First-principles data

Formula, Method, Remark, Log10 of the forward rate constant in s⁻¹ (200 °C), Log10 of the forward rate constant in s⁻¹ (300 °C), Log10 of the forward rate constant in s⁻¹ (400 °C), "Log10 of the backward rate constant in s⁻¹ (300 °C, per site at unit coverages)"
decomposition of adsorbed Mo(CO)6 to adsorbed Mo(CO)5 and adsorbed CO on the Mo(321) surface, harmonic transition-state theory on optB88-vdW//rev-vdW-DF2, the same calculation in rev-vdW-DF2 missed its lab check on barriers, 12.4, 12.4, 12.5, 3.5